First-principles data

SnPtTe2S2 in P-1 by OFR2 (remark: doubtful: it includes the strain energy of another functional's geometry) => energy of mixing from SnPtTe4 and SnPtS4 in the C2/m structure 44.55 meV/atom